First-principles data

According to rev-vdW-DF2, the band of the Hf-N stretch of N bonded to two C and Hf (mixed with the torsion of CH3 bonded to C; one mode per cell) at the reacting site after the step O-H* + Hf(NEt2)4 → O-Hf(NEt2)3* + HNEt2 on alpha-cristobalite SiO₂ (101) surface carrying 4.9 × 10¹⁴ single silanols/cm² (cell area 1.6 nm²) (remark: the product may have lower forms) has a mean length of the stretching bonds of 2.136 Å.